Calculated properties

At the DFT (PBEsol) level, GaRh₂YSi (1 0 0) in P4/nmm (film 6.1 angstroms in thickness) shows a work function of 4.2 eV.
At the DFT (PBEsol) level, a Se-for-I substitution in SrH₄O₂I₂ in C2/m (on 1 of 6 sublattice sites) shows a net spin moment of the cell of 1 μB and a largest spin moment on one atom of 0.549 μB.